double perovskite Ba₂InO₆Ta was studied in DFT-r2SCAN, where its Fröhlich α (electrons) equals 5.05, its polaron binding energy for electrons equals 347 meV, its hole Fröhlich coupling constant equals 4.09, its hole-polaron binding energy Eb equals 277 meV, its h⁺ polaron eff. mass equals 5.8 m_0 and its mean polar LO phonon energy equals 64 meV.